Computed values

r2SCAN molecular dynamics run on Si(111), with one H on each top Si atom, after 5.2 exchanges per nm² of H for Cl, one impact of a neutral 25 eV Ar atom, incident along the normal, aimed at a point 0.1 Å from the highest Si atom, on a line that passes 0.10 Å from H 1.5 Å above the top and 0.10 Å from Si at the top, slab at 0 K, depths below the host's highest atom, negative above it (remark: one trajectory, not a mean) finished: instantaneous penetration depth of the projectile at 35.1 fs = -1.30 Å, instantaneous penetration depth of the projectile at 46.5 fs = -0.70 Å, instantaneous penetration depth of the projectile at 110 fs = 0.07 Å, instantaneous penetration depth of the projectile at 193.6 fs = -0.26 Å, instantaneous penetration depth of the projectile at 268.4 fs = -2.12 Å, instantaneous penetration depth of the projectile at 308 fs = -3.41 Å